DFT results

[HSE06-D3(BJ)//r2SCAN+rVV10] amorphous HfO2 with 6.7 OH per nm², tetrakis(ethylmethylamido)hafnium adsorbed on a full inhibitor layer of acetic acid (bound by AcOH + OH* → C2H3O2* + H2O; 6.7 per nm²), 1.19 nm² cell (remark: not checked against measurements; one patch of a glass that a learned potential made): E_ads of the molecule (negative = bound) = -1.00 eV
[transition-state theory on optB88-vdW//r2SCAN+rVV10] TiN (100), bare, H2 adsorbed on a full inhibitor layer of benzenethiol (bound by PhSH → C6H5S* + ½ H2; 2.8 per nm²), in-plane cell area 1.78 nm², pressure of the gas 10 Pa (remark: r2SCAN+rVV10 missed its lab check on layers' densities and losses): log10 of the equilibrium fractional coverage by the intact molecule at 250 °C, ignoring reactions = -9.2
[optB88-vdW//r2SCAN+rVV10] bare (110) face of tungsten, reaction MoCp2H2 → MoH(C5H5)2* + H* (MoCp2H2 = bis(cyclopentadienyl)dihydridomolybdenum) at a full inhibitor layer of aniline (bound by aniline → C6H6N* + ½ H2; 2.7 per nm²), less one molecule per cell,, 1.48 nm² of surface per supercell (remark: not checked against measurements; other bonds change too): E(adsorbed products) − E(separated reactants) = -1.43 eV
[transition-state theory on HSE06-D3(BJ)//r2SCAN+rVV10] amorphous SiO2 surface with an OH density of 4.1 nm⁻², tetrakis(dimethylamido)molybdenum adsorbed on a full inhibitor layer of bis(dimethylamino)dimethylsilane (bound by SiMe2(NMe2)2 + H* → SiC4H12N* + C2H7N; 2.1 per nm²), less one molecule per cell,, in-plane cell area 1.45 nm², pressure of the gas 10 Pa (remark: not checked against measurements; one patch of a glass that a learned potential made; the reference layer relaxed to a lower form; the slab has a lower form; with estimated vibrations): log10 of the equilibrium fractional coverage by the intact molecule at 250 °C, ignoring reactions = -7.5
[transition-state theory on optB88-vdW//r2SCAN+rVV10] bare Ru(0001), tetrakis(dimethylamido)hafnium adsorbed on a full inhibitor layer of butylsilane (bound by SiH3(nBu) → SiC4H10* + H2; 6.3 per nm²), 1.57 nm² cell (remark: not checked against measurements; the reference layer relaxed to a lower form; with estimated vibrations): log10 of the molecular desorption rate constant in s⁻¹ at 150 °C = 10.1, log10 of the molecular desorption rate constant in s⁻¹ at 250 °C = 11.8, log10 of the molecular desorption rate constant in s⁻¹ at 350 °C = 13.0